[r2SCAN meta-GGA] BaPd2SnS4 in C2: electron band mass = 0.71 m_0
[r2SCAN meta-GGA] CdGeO8P2 in C2/m: electron band mass = 0.43 m_0
[r2SCAN meta-GGA] FrGaHO10P3 in C2: electron band mass = 0.48 m_0
[r²SCAN+rVV10] gold indium selenide AuInSe2 in P-421m: electron band mass = 1.00 m_0
[r2SCAN meta-GGA] potassium bromate in R3m: electron band mass = 0.78 m_0
[r²SCAN+rVV10] C13H15N3O3 in Cc: electron band mass = 7.90 m_0
[r²SCAN+rVV10] Cl2IIn in P-1: electron band mass = 1.80 m_0
[r²SCAN+rVV10] UIBr2 in Cmcm: electron band mass = 0.52 m_0
[r²SCAN+rVV10] cesium potassium indium chloride Cs3K2InCl6 in C2/m: electron band mass = 0.89 m_0
[r²SCAN+U] BaCeCrO6Sr in P1: electron band mass = 2.10 m_0
[r2SCAN meta-GGA] BCBF in Cm: electron band mass = 0.58 m_0
[r²SCAN+U+rVV10] Cs5FeO4 in P21/c: electron band mass = 0.48 m_0
[r2SCAN meta-GGA] As2Cs2O8Th in I41/amd: electron band mass = 0.57 m_0
[r²SCAN+rVV10] Zn4MnTe5 in Cm: electron band mass = 1.40 m_0
[r2SCAN meta-GGA] hafnium platinum silicide HfPtSi in F-43m: electron band mass = 1.00 m_0
[r²SCAN+rVV10] Al(NO3)3·6H2O in C2/c: electron band mass = 11.00 m_0